DFT results

the reaction Rh(acac)(cod)* → Rh(cyclo[CCH2CH2CHCHCH2CH2CH])(acac)* + H* on Rh(211) precovered with 7.9 NH per nm², 1.78 nm² cell, acac: acetylacetonate, cod: 1,5-cyclooctadiene / RPBE//rev-vdW-DF2 (remark: the surface itself rearranges; the layer rearranges into a higher form than its reference, and a lower one may exist; any barrier to entering the layer is left out) / energy of the transition state relative to the gas-phase reactant: 2.55 eV